Computed values

We ran HSE06 on r2SCAN+rVV10 geometries on La–Ce co-doped polar o-phase Hf0.5Zr0.5O2 (Pca2_1) with La on 6.25% and Ce on 3.12% of cation sites, compensated by vacancies on 1.56% of O sites (zero stress, one Zr15Hf14La2CeO63 special quasirandom structure (SQS)) (remark: not checked against measurements) and found that its calculated bandgap energy (counting any defect levels) is 3.96 eV.

When Mn-substituted wurtzite ZnO (16.7% cation-site substitution) (unstressed, one Zn40Mn8O48 SQS, +P to −P along the lowest unconstrained path located, 48 f.u. switched) is calculated with HSE06 on r2SCAN+rVV10 geometries (remark: a structure has almost no gap, so the k-mesh may be too coarse; an electronic state is unsure), the calculated bandgap energy (at the transition state) is 1.31 eV.

We ran HSE06 on r2SCAN+rVV10 geometries on t-phase (P42/nmc) HfO2 containing 12.5 at.% La on a cation basis and compensating V_O on 3.12% of the O sites, with La successively filling adjacent cation planes parallel to (001) of the polar phase (fully relaxed Hf28La4O62 supercell) (remark: not checked against measurements; the tetragonal cell is distorted, and is tetragonal only on average) and found that its calculated bandgap energy (counting any defect levels) is 5.84 eV.

We ran PBEsol on perovskite SrTiO3 with 4 Ca for Sr and 4 Zr for Ti in 8 formula units (one quasi-random cell, stress-free, space group P1) (remark: not checked against measurements) and found that its calculated bandgap energy is 2.79 eV.